Computed values

Task: estimate the r2SCAN molecular dynamics result for a primary Sb recoil in gallium antimonide GaSb (F4̄3m, No. 216) (144-atom simulation box at 0 K, 4 bonded Ga neighbours, knock-on along [1 0.08 0.09] at 55° to the direction towards one of them, Ga atom 4.8 Å forward along the recoil axis and 1.6 Å off it) (remark: not checked against measurements; the atoms were still rearranging at a trajectory's end).
Answer: displacement threshold energy E_d for creating a stable defect of any kind 12.5 eV and E_d (Frenkel defect, not necessarily of the primary knock-on atom) 15.0 eV